Compound & System & Functional & Remark & Potential energy relative to the slab at rest and the projectile at infinity [eV] \\
\hline
bare Pt(111) slab & one impact of a neutral 6.8 eV Xe atom, incident at 30° from the normal, on a line that passes 1.00 Å from Pt at the top and 1.90 Å from Pt at the top, slab at 0 K, at the moment of the greatest force on the projectile & r2SCAN & not checked against measurements; one trajectory, not a mean & 3.84 \\
bare Si(100)-p(2×2) surface with asymmetric dimers & one impact of a neutral 50 eV Ar atom, incident along the normal, aimed at a point 0.1 Å from the highest Si atom, on a line that passes 0.10 Å from Si at the top and 1.82 Å from Si 1.4 Å below the top, slab at 0 K, at the moment of the greatest force on the projectile & r2SCAN+rVV10 on r2SCAN geometries & not checked against measurements; one trajectory, not a mean & 19.91 \\
bare W(100) slab & one impact of a neutral 15 eV He atom, incident along the normal, on a line that passes 0.55 Å from W at the top and 1.49 Å from W 1.5 Å below the top, slab at 0 K, at the moment of the greatest force on the projectile & r2SCAN+rVV10 on r2SCAN geometries & not checked against measurements; one trajectory, not a mean & 11.89 \\